Simulation summary

transition-state theory on rev-vdW-DF2//r2SCAN+rVV10 gives MoO2Cl2 adsorbed on a full inhibitor layer of benzenethiol (bound by PhSH + NH2* → C6H5S* + NH3; 3.4 per nm²), less one molecule per cell, on NH2/NH-terminated amorphous Si3N4 (4.3 NH2/nm², 4.3 NH/nm²) (1.16 nm² supercell) (remark: not checked against measurements; one patch of a glass that a learned potential made; the slab has a lower form; with estimated vibrations) an Arrhenius activation energy E_a,des for desorption of the intact molecule, T = 400 °C of 0.90 eV, a log10 k_des (k_des in s⁻¹) for desorption of the intact molecule at 250 °C of 8.6, a log10 k_des (k_des in s⁻¹) for desorption of the intact molecule at 400 °C of 10.6 and a log10 k_des (k_des in s⁻¹) for desorption of the intact molecule at 550 °C of 11.8.
transition-state theory on optB88-vdW//r2SCAN+rVV10 predicts that bis(ethylcyclopentadienyl)ruthenium adsorbed on a full inhibitor layer of hexamethyldisilazane (bound by SiMe3(NHSiMe3) → Si2C6H18N* + ½ H2; 1.7 per nm²), less one molecule per cell, on pristine TiN(100) (1.78 nm² supercell) (remark: not checked against measurements; with estimated vibrations) has an Arrhenius activation energy E_a,des for desorption of the intact molecule, T = 250 °C of 1.39 eV, a log10 k_des (k_des in s⁻¹) for desorption of the intact molecule at 150 °C of 1.6, a log10 k_des (k_des in s⁻¹) for desorption of the intact molecule at 250 °C of 4.8 and a log10 k_des (k_des in s⁻¹) for desorption of the intact molecule at 350 °C of 7.0.
transition-state theory on HSE06-D3(BJ)//r2SCAN+rVV10 predicts that diethyl sulfide adsorbed on methyl-functionalized amorphous SiO2 (model of SiOCH) with 2.8 Si-CH3/nm² and 1.4 OH/nm² (1.45 nm² supercell) (remark: not checked against measurements; one patch of a glass that a learned potential made; the slab may have a lower form) has an Arrhenius activation energy E_a,des for desorption of the intact molecule, T = 250 °C of 0.69 eV, a log10 k_des (k_des in s⁻¹) for desorption of the intact molecule at 150 °C of 8.2, a log10 k_des (k_des in s⁻¹) for desorption of the intact molecule at 250 °C of 9.8, a log10 k_des (k_des in s⁻¹) for desorption of the intact molecule at 350 °C of 10.9 and a log10 k_des (k_des in s⁻¹) for desorption of the intact molecule at 450 °C of 11.6.
transition-state theory on optB88-vdW//r2SCAN+rVV10 gives bis(ethylcyclopentadienyl)ruthenium adsorbed on a full inhibitor layer of butylamine (bound by BuNH2 → C4H10N* + ½ H2; 2.5 per nm²), less one molecule per cell, on Ru(0001) (clean surface) (1.57 nm² supercell) (remark: not checked against measurements; with estimated vibrations) an Arrhenius activation energy E_a,des for desorption of the intact molecule, T = 250 °C of 1.47 eV, a log10 k_des (k_des in s⁻¹) for desorption of the intact molecule at 150 °C of 1.0, a log10 k_des (k_des in s⁻¹) for desorption of the intact molecule at 250 °C of 4.3 and a log10 k_des (k_des in s⁻¹) for desorption of the intact molecule at 350 °C of 6.6.
transition-state theory on HSE06-D3(BJ)//r2SCAN+rVV10 gives MoOCl4 adsorbed on a full inhibitor layer of acetic acid (bound by AcOH + OH* → C2H3O2* + H2O; 5.4 per nm²), less one molecule per cell, on amorphous Al2O3 surface with an OH density of 7.2 nm⁻² (1.11 nm² supercell) (remark: not checked against measurements; one patch of a glass that a learned potential made; the reference layer relaxed to a lower form; the slab has a lower form; with estimated vibrations) an Arrhenius activation energy E_a,des for desorption of the intact molecule, T = 400 °C of 1.03 eV, a log10 k_des (k_des in s⁻¹) for desorption of the intact molecule at 250 °C of 6.7, a log10 k_des (k_des in s⁻¹) for desorption of the intact molecule at 400 °C of 9.0 and a log10 k_des (k_des in s⁻¹) for desorption of the intact molecule at 550 °C of 10.4.
transition-state theory on rev-vdW-DF2//r2SCAN+rVV10 predicts that MoO2Cl2 adsorbed on a full inhibitor layer of 3-hexyne (bound by hexyne → C6H9* + H*; 2.6 per nm²), less one molecule per cell, on bare (001) face of TiSi2 in the C54 structure (Strukturbericht notation) (1.57 nm² supercell) (remark: not checked against measurements; its electronic state is in doubt; the slab has a lower form; with estimated vibrations) has an Arrhenius activation energy E_a,des for desorption of the intact molecule, T = 400 °C of 4.26 eV, a log10 k_des (k_des in s⁻¹) for desorption of the intact molecule at 250 °C of -23.2, a log10 k_des (k_des in s⁻¹) for desorption of the intact molecule at 400 °C of -14.0 and a log10 k_des (k_des in s⁻¹) for desorption of the intact molecule at 550 °C of -8.2.
transition-state theory on rev-vdW-DF2//r2SCAN+rVV10 gives WCl5 adsorbed on a full inhibitor layer of acetic acid (bound by AcOH → C2H3O2* + ½ H2; 7.4 per nm²), less one molecule per cell, on W(110) (clean surface) (1.48 nm² supercell) (remark: not checked against measurements; each molecule is taken to wait as the bound ion; the adsorbed precursor is ionized, so this holds only at about one per cell; with estimated vibrations) an Arrhenius activation energy E_a,des for desorption of the intact molecule, T = 400 °C of 1.10 eV, a log10 k_des (k_des in s⁻¹) for desorption of the intact molecule at 250 °C of 6.3, a log10 k_des (k_des in s⁻¹) for desorption of the intact molecule at 400 °C of 8.7 and a log10 k_des (k_des in s⁻¹) for desorption of the intact molecule at 550 °C of 10.2.
transition-state theory on optB88-vdW//r2SCAN+rVV10 gives methoxo(methyl)bis(methylcyclopentadienyl)hafnium adsorbed on a full inhibitor layer of 3-hexyne (bound by hexyne → C6H9* + ½ H2; 2.7 per nm²), less one molecule per cell, on Cu(111) (clean surface) (1.48 nm² supercell) (remark: not checked against measurements; with estimated vibrations) an Arrhenius activation energy E_a,des for desorption of the intact molecule, T = 250 °C of 1.05 eV, a log10 k_des (k_des in s⁻¹) for desorption of the intact molecule at 150 °C of 6.2, a log10 k_des (k_des in s⁻¹) for desorption of the intact molecule at 250 °C of 8.6 and a log10 k_des (k_des in s⁻¹) for desorption of the intact molecule at 350 °C of 10.2.
transition-state theory on optB88-vdW//r2SCAN+rVV10 gives (3-aminopropyl)triethoxysilane adsorbed on amorphous HfO2 surface with an OH density of 6.7 nm⁻² (1.19 nm² supercell) (remark: not checked against measurements; one patch of a glass that a learned potential made) an Arrhenius activation energy E_a,des for desorption of the intact molecule, T = 250 °C of 2.02 eV, a log10 k_des (k_des in s⁻¹) for desorption of the intact molecule at 150 °C of -3.0, a log10 k_des (k_des in s⁻¹) for desorption of the intact molecule at 250 °C of 1.6, a log10 k_des (k_des in s⁻¹) for desorption of the intact molecule at 350 °C of 4.7 and a log10 k_des (k_des in s⁻¹) for desorption of the intact molecule at 450 °C of 7.0.
transition-state theory on ωB97M-V//r2SCAN+rVV10 predicts that tetrakis(dimethylamido)hafnium adsorbed on a full inhibitor layer of butylphosphonic acid (bound by BuPO3H2 + OH* → PC4H10O3* + H2O; 4.5 per nm²), less one molecule per cell, on hydroxylated m-ZrO2(-111) with 4.5 × 10¹⁴ bridging OH/cm² (1.33 nm² supercell) (remark: not checked against measurements; the reference layer relaxed to a lower form; with estimated vibrations) has an Arrhenius activation energy E_a,des for desorption of the intact molecule, T = 250 °C of 0.80 eV, a log10 k_des (k_des in s⁻¹) for desorption of the intact molecule at 150 °C of 9.5, a log10 k_des (k_des in s⁻¹) for desorption of the intact molecule at 250 °C of 11.4 and a log10 k_des (k_des in s⁻¹) for desorption of the intact molecule at 350 °C of 12.6.
transition-state theory on r2SCAN+rVV10 predicts that (cyclopentadienyl)trimethoxohafnium adsorbed on Mo(110) (clean surface) (1.12 nm² supercell) has an Arrhenius activation energy E_a,des for desorption of the intact molecule, T = 250 °C of 3.27 eV, a base-10 logarithm of the Arrhenius A factor for non-dissociative desorption in s⁻¹ at 250 °C of 23.1, a log10 k_des (k_des in s⁻¹) for desorption of the intact molecule at 150 °C of -15.9, a log10 k_des (k_des in s⁻¹) for desorption of the intact molecule at 250 °C of -8.4, a log10 k_des (k_des in s⁻¹) for desorption of the intact molecule at 350 °C of -3.4 and a log10 k_des (k_des in s⁻¹) for desorption of the intact molecule at 450 °C of 0.2.